HSE06 on r2SCAN geometries predicts that a hydroxyl's O at interstitial H (charge -1; with two electrons trapped on metals) in amorphous In-Ga-Zn oxide (In:Ga:Zn = 1:2:1) (remark: such values missed their lab check; a learned potential made the glass; some sites may ionize in a larger cell; most sites include a lasting rearrangement of the glass; most sites are probably less stable than at charge +1) has a size of the quadrupole coupling C_Q of ¹⁷O (mean over 33 sites) of 5.93 MHz, a size of the quadrupole coupling C_Q of ¹⁷O (lowest of 33 sites) of 3.84 MHz, a size of the quadrupole coupling C_Q of ¹⁷O (highest of 33 sites) of 8.31 MHz, a scatter (1σ) of the size of the quadrupole coupling C_Q of ¹⁷O (over 33 sites) of 1.07 MHz, a size of the quadrupole coupling C_Q of ¹⁷O (mean over the 4 sites where it's bonded to 2 Ga) of 7.24 MHz and a size of the quadrupole coupling C_Q of ¹⁷O (mean over the 5 sites where it's bonded to 1 Ga and 1 Zn) of 6.57 MHz. DFT (r2SCAN) gives the O atom (of those within 4 Å) whose 1s level changes most at an O vacancy (charge 0) in amorphous In-Ga-Zn oxide (In:Ga:Zn = 1:3:6) (remark: such values missed their lab check; a learned potential made the glass; some sites may ionize in a larger cell; some sites include a lasting rearrangement of the glass) a size of the quadrupole coupling C_Q of ¹⁷O (mean over 33 sites) of 3.43 MHz, a size of the quadrupole coupling C_Q of ¹⁷O (lowest of 33 sites) of 1.45 MHz, a size of the quadrupole coupling C_Q of ¹⁷O (highest of 33 sites) of 5.76 MHz, a scatter (1σ) of the size of the quadrupole coupling C_Q of ¹⁷O (over 33 sites) of 1.36 MHz and a size of the quadrupole coupling C_Q of ¹⁷O (mean over the 3 sites where it's bonded to 1 Ga and 2 Zn) of 4.77 MHz. LAK on r2SCAN geometries predicts that the O atom (of those within 4 Å) whose 1s level changes most at an O vacancy holding one H (charge +1) in amorphous InGaZnO_x (In/Ga/Zn molar ratio 3/2/1) (remark: such values missed their lab check; a learned potential made the glass; some sites include a lasting rearrangement of the glass) has a size of the quadrupole coupling C_Q of ¹⁷O (mean over 25 sites) of 3.30 MHz, a size of the quadrupole coupling C_Q of ¹⁷O (lowest of 25 sites) of 0.92 MHz, a size of the quadrupole coupling C_Q of ¹⁷O (highest of 25 sites) of 5.41 MHz, a scatter (1σ) of the size of the quadrupole coupling C_Q of ¹⁷O (over 25 sites) of 1.30 MHz, a size of the quadrupole coupling C_Q of ¹⁷O (mean over the 3 sites where it's bonded to 3 Ga) of 4.93 MHz and a size of the quadrupole coupling C_Q of ¹⁷O (mean over the 4 sites where it's bonded to 2 In and 2 Ga) of 2.73 MHz. DFT (r2SCAN) gives the O atom (of those within 4 Å) whose 1s level changes most at an O vacancy holding one H (charge -1; with two electrons trapped on metals) in amorphous InGaZnO_x (In/Ga/Zn molar ratio 4/1/1) (remark: such values missed their lab check; a learned potential made the glass; most sites may ionize in a larger cell; some sites aren't minima in HSE06; some sites include a lasting rearrangement of the glass; most sites are probably less stable than at charge +1) a size of the quadrupole coupling C_Q of ¹⁷O (mean over 23 sites) of 3.78 MHz, a size of the quadrupole coupling C_Q of ¹⁷O (lowest of 23 sites) of 0.97 MHz, a size of the quadrupole coupling C_Q of ¹⁷O (highest of 23 sites) of 5.89 MHz, a scatter (1σ) of the size of the quadrupole coupling C_Q of ¹⁷O (over 23 sites) of 1.44 MHz, a size of the quadrupole coupling C_Q of ¹⁷O (mean over the 3 sites where it's bonded to 2 In and 1 Zn) of 4.31 MHz and a size of the quadrupole coupling C_Q of ¹⁷O (mean over the 6 sites where it's bonded to 3 In) of 5.16 MHz. HSE06 on r2SCAN geometries predicts that the O atom (of those within 4 Å) whose 1s level changes most at interstitial H (charge -1) in gallium zinc oxide (amorphous, 1 Ga per 5 Zn) (remark: such values missed their lab check; a learned potential made the glass; some sites include a lasting rearrangement of the glass; most sites probably have a lower form) has a size of the quadrupole coupling C_Q of ¹⁷O (mean over 27 sites) of 3.29 MHz, a size of the quadrupole coupling C_Q of ¹⁷O (lowest of 27 sites) of 1.21 MHz, a size of the quadrupole coupling C_Q of ¹⁷O (highest of 27 sites) of 5.49 MHz, a scatter (1σ) of the size of the quadrupole coupling C_Q of ¹⁷O (over 27 sites) of 1.21 MHz, a size of the quadrupole coupling C_Q of ¹⁷O (mean over the 7 sites where it's bonded to 1 Ga and 3 Zn) of 2.75 MHz and a size of the quadrupole coupling C_Q of ¹⁷O (mean over the 6 sites where it's bonded to 3 Zn) of 4.18 MHz. DFT (r2SCAN) gives a hydroxyl's O at interstitial H (charge +1) in amorphous InGaZnO_x (In/Ga/Zn molar ratio 2/1/3) (remark: such values missed their lab check; a learned potential made the glass; some sites include a lasting rearrangement of the glass) a size of the quadrupole coupling C_Q of ¹⁷O (mean over the 5 sites where it's bonded to 1 In, 1 Ga and 1 Zn) of 5.47 MHz, a size of the quadrupole coupling C_Q of ¹⁷O (mean over the 5 sites where it's bonded to 1 In and 2 Zn) of 4.73 MHz and a size of the quadrupole coupling C_Q of ¹⁷O (mean over the 5 sites where it's bonded to 3 Zn) of 4.70 MHz.